* CrAl₂Y₆N₃ (C2/m, No. 12): PET-OMat-S (machine-learned potential) (remark: not the ground state; doubtful: the cell and its end members may not have kept one structure) E_mix (ref. Y₂CrN and Y₂AlN, both R3̄m) -2.328 meV atom⁻¹